DFT results

rev-vdW-DF2 run on an adlayer of SiH on Ir(211), 1.09 nm² cell finished: surface work function at 7.3 adsorbates/nm² = 4.60 eV, average Bader charge per adsorbate at a coverage of 7.3 nm⁻² = 0.96 e, surface work function at 9.1 adsorbates/nm² = 4.44 eV, average Bader charge per adsorbate at a coverage of 9.1 nm⁻² = 0.95 e, surface work function at 11.0 adsorbates/nm² = 4.27 eV, average Bader charge per adsorbate at a coverage of 11.0 nm⁻² = 0.93 e
RPBE//r²SCAN+rVV10 run on Al(111) slab, initially bare, with S surface coverage of 3.6 atoms per square nanometre, cell area 0.83 nm² (remark: r2SCAN+rVV10 missed its lab check on level shifts) finished: φ = 4.41 eV, work function change relative to the unmodified surface = 0.39 eV
r²SCAN+rVV10 run on pristine Cu(111), inhibitor layer of (dimethylamino)trimethylsilane (bound by SiMe3(NMe2) → SiC5H14N* + ½ H2), inhibitor coverage 0.7 nm⁻² (molecules), 1.48 nm² cell (remark: this layer may not form) finished: E_vac − EF = 3.98 eV
PBEsol on rescaled r²SCAN geometries run on CoSi2 in Fm-3m, free-standing 1.84 nm thick (111) film, 18 atomic layers, both faces Si-terminated and cut 0.77 Å above the next Co layer, with 8.2 N atoms/nm² adsorbed in an ordered layer on the top face (remark: this method missed its lab check on elements' work functions) finished: electron work function W, mean of the top and bottom sides = 5.12 eV
rev-vdW-DF2 run on an adlayer of CN on N/Ti-terminated TiN(100), 1.07 nm² cell finished: surface work function at 3.7 adsorbates/nm² = 5.84 eV, average Bader charge per adsorbate at a coverage of 3.7 nm⁻² = -0.71 e, surface work function at 4.7 adsorbates/nm² = 6.18 eV, average Bader charge per adsorbate at a coverage of 4.7 nm⁻² = -0.68 e, surface work function at 5.6 adsorbates/nm² = 6.44 eV, average Bader charge per adsorbate at a coverage of 5.6 nm⁻² = -0.66 e
rev-vdW-DF2 run on an adlayer of atomic Cl on Si-terminated TaSi2(10-12), 1.53 nm² cell (remark: the surface itself rearranges; may be far too high, as forms that rebuild the surface were set aside) finished: surface work function at 10.5 adsorbates/nm² = 5.49 eV, average Bader charge per adsorbate at a coverage of 10.5 nm⁻² = -0.67 e
rev-vdW-DF2 run on SiH(ads) on Pt(111), A = 1.29 nm² (remark: the surface itself rearranges; may be far too high, as forms that rebuild the surface were set aside) finished: surface work function at 7.8 adsorbates/nm² = 4.52 eV, average Bader charge per adsorbate at a coverage of 7.8 nm⁻² = 1.29 e
rev-vdW-DF2 run on (110) facet of RhAl, Al/Rh-terminated, with adsorbed CN, A = 1.01 nm² (remark: at best metastable in rev-vdW-DF2; lies above a mixture of thinner and denser layers in rev-vdW-DF2; may be far too high, as forms that rebuild the surface were set aside) finished: surface work function at 12.9 adsorbates/nm² = 8.63 eV, average Bader charge per adsorbate at a coverage of 12.9 nm⁻² = -0.62 e